Computed values

[r2SCAN+rVV10] methylated a-SiO2 representing SiOCH, with surface densities of 2.8 nm⁻² for Si-CH3 and 1.4 nm⁻² for OH, reaction O-H* + Ru(tmm)(CO)3 → O-Ru(CO)3(tmm·H)* (Ru(tmm)(CO)3 = tricarbonyl(trimethylenemethane)ruthenium) at a full inhibitor layer of bis(dimethylamino)dimethylsilane (bound by SiMe2(NMe2)2 + H* → SiC4H12N* + C2H7N; 0.7 per nm²), 1.45 nm² cell (remark: not checked against measurements; one patch of a glass that a learned potential made; the slab may have a lower form): transition-state energy relative to the separated reactants = 1.26 eV, activation barrier from the adsorbed state = 1.85 eV, E_TS(inhibited) − E_TS(uninhibited), each at its best site = 0.81 eV, ΔE, separated reactants → adsorbed products = 0.37 eV